First-principles data

Nb1 O10 V3 [Pm, #6]
functional: HSE06+D3
nearest-neighbor distance averaged over V atoms: 1.568 Å
nearest-neighbor distance averaged over Nb atoms: 1.767 Å